Calculated properties

a collision-limit estimate on CCSD(T)//PBE0-D3(BJ) predicts that the gas-phase reaction SnCl3(acac) → SnCl3 + acac (acac: acetylacetonato) (remark: not checked against measurements) has a log10 of the upper-bound first-order rate constant (s⁻¹) in the high-pressure limit at 200 °C of -13.3, a log10 of the upper-bound first-order rate constant (s⁻¹) in the high-pressure limit at 300 °C of -7.4 and a log10 of the upper-bound first-order rate constant (s⁻¹) in the high-pressure limit at 400 °C of -3.3.